First-principles data

* ordered Cd0.75Zn0.25Te [Pm], neutral cadmium-on-zinc antisite, 32-atom cell, from the pure elements: PBEsol E_form -0.03 eV
* (100)-oriented ZnBeSe2 surface [Pmn21], 9.5 Å film: PET-MAD-S 1.6 (machine-learned potential) surface energy 0.45 J/m²
* BeZnS2 [Pmc21]: PBEsol harmonic average of the effective mass of holes over crystal directions 0.574 mₑ, GH 46.33 GPa, polycrystalline Young's modulus (Hill) 118.0 GPa, ν_VRH 0.274, aggregate compressional wave velocity VP 6.544 km/s
* (100)-oriented AlPt2CaSi surface [P4/nmm], 16.5 Å film: optB88-vdW WF 3.97 eV
* (110)-oriented In4IrSc5 surface [P4/mmm], 8.9 Å film: HSE06 (remark: doubtful) near-Fermi-level density of states (DOS, window half-width ≈ 0.2 eV) 0.485 states/eV per atom
* ordered Mg0.5Cd0.5S, thin film exposing the (010) face, about 13 Å thick: PBEsol cell parameter a 3.752 Å, b 7.510 Å, mean distance to the closest neighbouring atom 2.595 Å, geometric thickness (center to center of the outermost atoms) 10.75 Å
* Zn3Ni2PtZr3 [P-62m]: LDA (remark: doubtful: it includes the strain energy of another functional's geometry) enthalpy of formation -0.56 eV atom⁻¹
* pyrite-type PbO2 [Pa-3], (001) surface, 8.1 Å film: r2SCAN surface energy 1.14 J/m²
* CuCaO2 [P4/mmm], substitutional ruthenium impurity at the copper site, 1 in 8: HSE06 near-Fermi-level density of states (DOS, window half-width ≈ 0.4 eV) 0.136 states/eV per atom, spin polarisation in the vicinity of the Fermi level -69.84 %, total spin moment per cell 3.342 μ_B
* Ca6VS4O4 [I4/mmm]: PBEsol average volume per atom 18.8 Å3/atom
* CsRb3Cu2As2 [Pm], neutral As-on-Cu antisite, 32-atom cell, from the pure elements: r2SCAN+D4 E_form -0.01 eV
* V2Ti3N4 [C2/m]: HSE06 (remark: doubtful: it includes the strain energy of another functional's geometry) enthalpy of formation -1.56 eV atom⁻¹
* Sc4GeO8 [C2/m]: HSE06 enthalpy of formation -3.18 eV atom⁻¹
* (101)-oriented Mo2W3Nb surface [P4/mmm], 12.0 Å film: SG4 (remark: doubtful: it includes the strain energy of another functional's geometry) surface energy 3.81 J/m²
* ZrY2CaAs4 [P2/m], neutral calcium vacancy defect, 32-atom cell, from the pure elements: HSE06 (remark: doubtful: it includes the strain energy of another functional's geometry) E_form 5.21 eV
* TaRhNi4 [F-43m]: r2SCAN near-Fermi-level density of states (DOS, window half-width ≈ 0.4 eV) 1.034 states/eV per atom
* LuLa3BeS7 [P63], substitutional phosphorus impurity at the sulfur site (site 1 of 3), 1 in 14: r2SCAN cell parameter a 10.27 Å, length of lattice vector c 6.269 Å, mean separation between the doped site and its nearest neighbour (NN) 2.159 Å, ΔV_atom/V_atom 0.784 %
* InAgBaP2 [C2/m]: HSE12 CBM effective mass 0.17 mₑ
* AlCrSe3 [Cmc21]: r2SCAN+rVV10 cell parameter a 3.772 Å, b 19.37 Å, length of lattice vector c 6.139 Å
* BeTe [F-43m]: HSE06 bulk modulus K 61 GPa [lab value: bulk modulus = 66.8 GPa]
* (010)-oriented PtGeTe surface [Pca21], 12.6 Å film: r2SCAN ionization energy 5.11 eV
* ScSe2 [P-1], isolated sheet, 1 layer: LDA ionization energy 6.28 eV
* FeLa2LiO6 [R-3]: HISS (remark: not the ground state) theoretical largest energy gap near the Fermi level 3.163 eV, theoretical HOMO-LUMO energy gap ΔEHL 3.163 eV, highest spin magnetic moment among all atomic sites 2.774 μ_B
* MgPd2Cu [P4/mmm], Pt substituting for Pd, 1 in 16: optB88-vdW near-Fermi-level density of states (DOS, window half-width ≈ 0.4 eV) 0.266 states/eV per atom